Crystal	Space group	Case	Theory	Result
Sr2OI2	Ibam	temperature: 300	Boltzmann equation in r²SCAN+rVV10	mean lattice thermal conductivity in r2SCAN with dispersion forces at 300 K 0.98 W/(m K); lattice thermal conductivity in its worst direction at 300 K by the Boltzmann equation in r2SCAN 0.60 W/(m K); ratio of the best direction's lattice thermal conductivity to the worst's at 300 K by the Boltzmann equation in r2SCAN 2.76; mean width of the phonons, as a share of their frequency, at 300 K by the Boltzmann equation in r2SCAN 4.2 %; share of the lattice thermal conductivity that is tunnelling between modes at 300 K by the Boltzmann equation in r2SCAN 16 %
AlCuGeTe₄	#82	-	Boltzmann equation in r²SCAN+rVV10	mean lattice thermal conductivity in r2SCAN with dispersion forces at 300 K 5.37 W/(m K)
Ba₆Te₄O₁₂Br₄	#12	temperature: 300	Boltzmann equation in r²SCAN+rVV10	mean lattice thermal conductivity in r2SCAN with dispersion forces at 300 K 0.98 W/(m K); lattice thermal conductivity in its worst direction at 300 K by the Boltzmann equation in r2SCAN 0.55 W/(m K); ratio of the best direction's lattice thermal conductivity to the worst's at 300 K by the Boltzmann equation in r2SCAN 2.34; mean width of the phonons, as a share of their frequency, at 300 K by the Boltzmann equation in r2SCAN 3.9 %; share of the lattice thermal conductivity that is tunnelling between modes at 300 K by the Boltzmann equation in r2SCAN 23 %
barium dibromide	#38	temperature: 300	Boltzmann equation in r²SCAN+rVV10	mean lattice thermal conductivity in r2SCAN with dispersion forces at 300 K 0.50 W/(m K); lattice thermal conductivity in its worst direction at 300 K by the Boltzmann equation in r2SCAN 0.46 W/(m K); ratio of the best direction's lattice thermal conductivity to the worst's at 300 K by the Boltzmann equation in r2SCAN 1.15; mean width of the phonons, as a share of their frequency, at 300 K by the Boltzmann equation in r2SCAN 5.3 %; share of the lattice thermal conductivity that is tunnelling between modes at 300 K by the Boltzmann equation in r2SCAN 45 %
Ba3TeO4Br2	Amm2	-	Boltzmann equation in r²SCAN+rVV10	mean lattice thermal conductivity in r2SCAN with dispersion forces at 300 K 2.32 W/(m K); lattice thermal conductivity in its worst direction at 300 K by the Boltzmann equation in r2SCAN 0.81 W/(m K); share of the lattice thermal conductivity that is tunnelling between modes at 300 K by the Boltzmann equation in r2SCAN 5 %; mean width of the phonons, as a share of their frequency, at 300 K by the Boltzmann equation in r2SCAN 2.0 %; ratio of the best direction's lattice thermal conductivity to the worst's at 300 K by the Boltzmann equation in r2SCAN 3.86
BeK₄P₂	#166	-	Boltzmann equation in r²SCAN+rVV10	mean lattice thermal conductivity in r2SCAN with dispersion forces at 300 K 1.66 W/(m K)
CuScS2	P3m1	temperature: 300	Boltzmann equation in r²SCAN+rVV10	mean lattice thermal conductivity in r2SCAN with dispersion forces at 300 K 4.90 W/(m K)